First-principles data

## hexagonal LaNi2Al3 [P6/mmm]
r2SCAN results
formation energy: -0.59 eV atom⁻¹

## tetragonal YBi(PO4)2 [I-4m2]
HSE06 results
formation energy: -2.56 eV atom⁻¹

## monoclinic Cu2Nb8O21 [C2/m]
r2SCAN results
formation energy: -2.65 eV atom⁻¹

## orthorhombic Pr3Mg4Tl4 [Immm]
r2SCAN results
formation energy: -0.42 eV atom⁻¹

## tetragonal trimanganese tetroxide [I41/amd]
r2SCANh results
formation energy: -2.13 eV atom⁻¹
experimental value: formation enthalpy = -345 kcal/mol

## Ba3SnN [P21/c]
HSE06 results
formation energy: -0.58 eV atom⁻¹

## AuCu3-type USn3
r2SCAN results
formation energy: -0.25 eV atom⁻¹
experimental value: formation enthalpy = -96.6 kJ/mol, or -0.25 eV/atom (298 K)

## triclinic RbAgPS3 [P-1]
r2SCAN results
formation energy: -0.72 eV atom⁻¹

## rhombohedral CuMnCl3 [R-3]
r2SCAN+U+rVV10 results
formation energy: -1.20 eV atom⁻¹

## SnTe2 [P-3m1]
vdW-DF-cx results
formation energy: -0.13 eV atom⁻¹

## monoclinic GdCu2O4 [C2/c]
r2SCAN+U results
formation energy: -1.89 eV atom⁻¹

## tetragonal CdBeSe2 [I-42d]
r2SCAN+rVV10 results
formation energy: -0.81 eV atom⁻¹

## tetragonal Ti5Te4 [I4/m], no spin
r2SCAN+rVV10 results
formation energy: -0.79 eV atom⁻¹

## tetragonal Rb2CoF4 [I4/mmm]
r2SCAN results
formation energy: -2.71 eV atom⁻¹

## monoclinic KCu2H3P2O8F2 [C2/m]
r2SCAN+U results
formation energy: -1.91 eV atom⁻¹

## rhombohedral AuBi3 [R-3m]
r2SCAN+rVV10 results
formation energy: 0.04 eV atom⁻¹